DFT results

4H polytype of SiC (P6₃mc) with indium substituted for 2.08% of its carbon atoms (1.0×10²¹ dopants per cm³), ordered neutral h-site dopants, 4 Si neighbors, undoped-host lattice (r2SCAN), site sym. 3m, w/o SOC | HSE06 on r2SCAN geometries (remark: not checked against measurements; another form is close in energy, and other methods may prefer it) | calculated mean energy of the lowest minority-spin impurity band in the gap (above the valence band edge) 1.40 eV | calculated bottom of the lowest minority-spin impurity band in the gap (above the valence band edge) 1.34 eV | calculated top of the lowest minority-spin impurity band in the gap (above the valence band edge) 1.41 eV | filling of the lowest minority-spin impurity band in the gap 100 % | share on In of the lowest minority-spin impurity band in the gap 31 % | share on In's neighbors of the lowest minority-spin impurity band in the gap 26 %
initially clean Cu(100) after adsorption of 7.9 Cl atoms per nm², 1.01 nm² surface cell | r2SCAN+rVV10 (remark: from a provisional projection) | mean Cl-Cu ICOHP (added Cl bonded to 4 Cu) -1.00 eV | mean Cl-Cu bond order ICOBI (added Cl bonded to 4 Cu) 0.13
dissociative ionization of gas-phase AlH3(AsH3) by electron impact to give AlH2(AsH3)⁺ + H + 2e⁻ | r2SCAN-D4//ωB97X-D3(BJ) (remark: not checked against measurements) | thermochemical threshold energy at 0 K 9.52 eV
reaction Ru(cod)(CO)3(g) + 2 chd(g) → Ru(s) + 10/3 C6H6(g) + 3 CO(g) + 4 H2(g), chd: 1,3-cyclohexadiene, cod: 1,5-cyclooctadiene | CCSD(T) with measured sublimation enthalpies | reaction enthalpy at 298 K 1.24 eV
single cobalt adatom on Co(0001) under a 1.5% biaxial compressive strain | r2SCAN+rVV10 (remark: not checked against measurements) | hopping diffusion barrier in the easiest direction 0.062 eV
gas-phase dissociative ionization e⁻ + SiCl2(SMe) → SiCl2⁺ + SMe + 2 e⁻ | CCSD(T)//ωB97X-D3(BJ) (remark: not checked against measurements) | thermochemical threshold energy at 0 K 11.51 eV
the reaction SiF* → F* + Si* on Mo(110) | optB88-vdW//rev-vdW-DF2 (remark: not checked against measurements) | reaction energy (each species adsorbed separately) 0.18 eV
amorphous Al2O3 with 7.2 OH per nm², reaction O-H* + Mo(PhEt)2 → O-Mo(PhEt)(PhEt·H)* (Mo(PhEt)2 = bis(ethylbenzene)molybdenum) at a full inhibitor layer of bis(dimethylamino)dimethylsilane (bound by SiMe2(NMe2)2 + H* → SiC4H12N* + C2H7N; 1.8 per nm²), 1.11 nm² cell | HSE06-D3(BJ)//r2SCAN+rVV10 (remark: not checked against measurements; a spectator ligand has slipped on or left its metal; one patch of a glass that a learned potential made; the slab has a lower form) | reaction energy (from the separated reactants to the adsorbed products) 1.20 eV